First-principles data

crystal & space group & theory & stiffness matrix element C44 [GPa] & ν$_{VRH}$ & longitudinal sound velocity v$_{l}$ (polycrystalline) [km/s] & polycrystalline transverse sound velocity [km/s] & Debye temperature Θ$_{D}$ from the average sound velocity [K] \\
\hline
CuNi$_{5}$Mn$_{2}$ & No. 139 & MACE-MPA-0 (machine-learned potential) & 124.0 & 0.278 & 6.055 & 3.355 & 491.2 \\
Ba$_{3}$As$_{2}$Bi & No. 189 & PBEsol & 17.08 & 0.312 & 3.065 & 1.603 & 158.9 \\
CaMg2Hf9P3 & P-3m1 & MACE-MPA-0 (machine-learned potential) & 71.26 & 0.313 & 4.356 & 2.272 & 267.0 \\
Co$_{4}$Pd$_{5}$ & No. 139 & EAM (force field) & 91.35 & 0.355 & 5.122 & 2.426 & 342.5 \\